crystal  space group  functional  result
CaY4Si3O13  P6_3  r2SCAN  formation energy -3.6 eV per atom
Hf3Se  R3m  r2SCAN  bulk modulus 118 GPa
CsPF6  Fm-3m  r2SCAN+rVV10  density 2.40 g/cm³; energy above competing phases 72 meV/atom; cohesive energy 4.19 eV/atom
Rb2MoF6  I4/mmm  PBE  volume 20 Å³ per atom